DFT results

Compound, Symmetry, System, Theory, Remark, Electron affinity [eV], experiment
PtS2, -, free-standing 2D crystal, GGA-PBE, -, 4.63, -
InGaS2, P-3m1, "free-standing 2D crystal, 1L nanosheet", PBE+D3, doubtful, 4.57, -
CdTe, -, "thin (110)-oriented layer, about 14 Å thick, with selenium in place of the outermost tellurium", RPBE, -, 4.09, -
Pb2SSe, R-3m, "(11-20) surface, 4.2 Å film", GGA-PBEsol, -, 3.18, -
RbLaO2 (11-20) surface, R-3m, 7.5 Å thick, PBE+D3(BJ), -, 1.15, -
KAlF4, -, "thin (100)-oriented layer, thickness t ≈ 7 Å (ordered-cell indices), Br substitution at the outermost F sites", r2SCAN meta-GGA, -, 2.07, -
cristobalite-like GeSe2 (110) surface, I-42d, 12.2 Å thick, GGA-PBE, -, 4.47, -
Mg3ZnS4 (11-20) surface, R-3m, 9.1 Å thick, GGA-PBEsol, -, 3.83, -
ScBiSb2Te6, Cm, "free-standing 2D crystal, layer count 2", HSE06 hybrid DFT, doubtful, 4.97, -
NbN (110) surface, I4_1md, 5.1 Å thick, GGA-PBEsol, -, 2.95, -
InP, -, "(110) film, about 8 Å thick, with Sb for the outermost P", GGA-PBE, -, 3.65, -
RuS2 (001) surface, Pnnm, 19.8 Å thick, r2SCAN meta-GGA, -, 4.71, -
Al4P2AsSb (11-20) surface, R3m, 8.1 Å thick, revTPSS, -, 4.24, -
cotunnite-type CaH2, Pnma, "(010) surface, 3.5 Å film", RPBE, -, 1.55, -
Cs2SnCl6 (111) surface, Fm-3m, 5.8 Å thick, GGA-PBEsol, -, 4.20, -
h-MgO (10-10) surface, -, 9.1 Å thick, GGA-PBE, -, 2.25, "MgO (rocksalt, Fm-3m): electron affinity = 0.85 eV (300 K)"
Al6Te2SSe3, -, free-standing 2D crystal, PBEsol+D3(BJ), doubtful, 3.41, -
Ba2S3 (110) surface, I4_1md, 8.3 Å thick, rSCAN, -, 2.22, -
BiSbSeTe2, -, free-standing 2D crystal, PW91, -, 4.50, -
Li4PCl (11-20) surface, R-3m, 4.2 Å thick, GGA-PBE, -, 2.20, -
ZrSnS4, -, free-standing 2D crystal, DFT-LDA, -, 6.49, -
AlTaO4, C2/m, "(001) surface, 12.4 Å film", GGA-PBE, -, 2.90, -
Ge-IV (110) surface, -, "d_slab = 4.9 Å, hydrogen termination", GGA-PBE, -, 3.26, -
zinc-blende MgTe (110) surface, -, 6.9 Å thick, PBEsol+SOC, -, 3.44, -